DFT results

Calculations on ZnLi2Si [P6_3/mmc] (r2SCAN structure) with HSE06 + Boltzmann transport with a constant mean free path (remark: not checked against measurements) yield an orbital MR (B ⊥ I, Bλ = 100 T nm, three-axis average) of 2.6 %, an orbital MR (B ⊥ I, Bλ = 1000 T nm, three-axis average) of 60 %, a longitudinal orbital MR ratio [ρ(B) − ρ(0)]/ρ(0) at Bℓ = 100 T nm, three-axis mean of 0.22 % and a longitudinal orbital MR ratio [ρ(B) − ρ(0)]/ρ(0) at Bℓ = 1000 T nm, three-axis mean of 3.3 %.